{"formula": "rhombohedral Mn₃Te₈V", "sg": "No. 166", "xc": "r²SCAN+rVV10", "volume [Å³/atom]": 27}
{"formula": "monoclinic Ba₅SnTe₆", "sg": "No. 12", "case": "nitrogen incorporated on the tellurium sublattice, on the 4i (0.26, 0, 0.74) site", "xc": "r²SCAN+rVV10 with HSE06 band edges", "remark": "further charges may be stable", "transition level above valence band (+3/0) [eV]": 0.44, "transition level below conduction band (+3/0) [eV]": 1.86, "transition level above valence band (0/-1) [eV]": 0.74, "transition level below conduction band (0/-1) [eV]": 1.56}
{"formula": "hexagonal MoTe₂", "sg": "No. 187", "xc": "r²SCAN+rVV10", "exfoliation energy [meV/Å²]": 13.7, "exfoliation energy [meV/atom]": 50, "exfoliation energy from a better stacking [meV/Å²]": 22.1, "layer ionisation energy [eV]": 5.07}
{"formula": "zinc-blende SeZn", "sg": "No. 216", "case": "complex of lithium incorporated on the zinc sublattice and a selenium vacancy defect", "xc": "r2SCAN meta-GGA", "metastable transition level above valence band (+1/0) [eV]": 1.75, "metastable transition level above valence band (0/-1) [eV]": 0.86}